Calculated properties

Formula & Space group & Case & Theory & Remark & Result \\
\hline
Li2ZnGeS4 & Aem2, orthorhombic & - & SevenNet-l3i5+D3(BJ) (machine-learned potential) & - & bulk modulus 49 GPa \\
BaAl$_2$ZrO$_6$ & P2$_1$/c, No. 14 & +1.2% biaxial strain in the (001) plane & rigid-ion Morse (force field) & - & volume 13.4 Å³ per atom \\
CoIr$_3$ & Pm-3m, No. 221 & +1.2% biaxial strain in the (001) plane & SCAN+rVV10 & - & volume 12.9 Å³ per atom \\
C4H12I4N2 & P-1 & - & TASK & - & hole mass (harmonic mean over directions) 1.490 m_e \\
MnGe & Pm-3m, No. 221 & on the lattice of MnSi & PBEsol+DMFT & - & largest lasting moment of a d shell in the paramagnet 0.469 μB; largest instantaneous moment of a d shell 1.892 μB; mass enhancement of the quasiparticles 1.513 \\
C$_6$Al$_2$Cl$_{10}$N$_2$S$_4$ & P-1, No. 2 & at 2 GPa & rVV10 & doubtful & mean electron mass 1.68 electron masses \\
Ag$_3$In$_4$Sn & P4mm, No. 99 & - & WC & doubtful & density of states within about 0.2 eV of the Fermi level 0.370 states/eV per atom \\
Nb$_5$Mn$_4$Cu & P4/mmm, No. 123 & - & MACE-MPA-0 (machine-learned potential) & - & lowest optical phonon at the zone centre (negative if imaginary) 48.47 cm⁻¹ \\